Simulation summary

Q: What does rev-vdW-DF2 give for TiI3 on the mixed nitrogen/titanium-terminated TiN (100) surface?
A: The nearest surface N distance from adsorbate Ti is 1.94 angstrom, the minimum Ti(ads)-Ti(surf) bond distance is 2.92 angstrom, the nearest surface Ti distance from adsorbate I is 2.94 angstrom and the longest Ti-I bond length in the adsorbate is 2.73 angstrom.